Calculated properties

formula & symmetry & theory & density of states within about 0.2 eV of the Fermi energy [states/eV per atom] \\
\hline
MgCd2Hg2S5 & C2/m & LDA & 0.230 \\